Task: estimate the DFT (LDA) result for the (100) surface of SrPd2As2 (I4/mmm) (4.4 Å film) (remark: doubtful).
Answer: work function Φ 4.0 eV

Task: estimate the DFT-PBEsol result for a sheet of Ge4H (with F for the outermost H).
Answer: valence band maximum below the vacuum level 7.0 eV

Q: What does PET-OMat-S (machine-learned potential) give for a (110)-oriented Fe2CoCu surface (Pmmm, No. 47) (thickness t = 8.3 Å)?
A: The specific surface energy is 2.0 J m-2.

Task: estimate the DFT-PBE result for a (100)-oriented ordered PtGe0.5Si0.5 surface (Pmn2_1, No. 31) (thickness t = 7.3 Å).
Answer: work function Φ 4.7 eV

Q: What does rev-vdW-DF2 give for the neutral manganese vacancy in MnPS3 (C2/m, No. 12) (30-site supercell, all Δμ = 0 relative to the elemental phases)?
A: The ΔEf is 1.5 eV.

Q: What does DFT (r2SCAN) give for ordered Mg0.25Cd0.75O (Pm, No. 6)?
A: The conduction-band effective mass is 0.17 m0.

Task: estimate the RPBE result for ZrSi2 (Fddd, No. 70).
Answer: average DOS within approximately ±0.2 eV of the Fermi level 0.333 states/eV per atom

Q: What does DFT-PBEsol give for a (010)-oriented Cd5HgSe3Te3 surface (Cm, No. 8) (thickness t = 13.4 Å)?
A: The average nearest-neighbor distance is 2.647 Å, the slab thickness between the outermost nuclei is 11.91 Å and the closest atom–atom distance is 2.577 Å.